formula  symmetry  case  theory  result
Ge2Si  I41/amd  +1% equibiaxial strain in (110)  DFT (PBEsol)  energy relative to the unstrained cell 1.857 meV/atom; mean in-plane stress, positive in tension 1.370 GPa
Hf6N2O  P-31m  external pressure of 5 GPa  TM  density of states within about 0.2 eV of the Fermi level 0.662 states/eV per atom